Simulation summary

1. ZrTiSiGe [Pm], at 3 GPa: MACE-MPA-0 (machine-learned potential) mean atomic volume 16.6 Å³/atom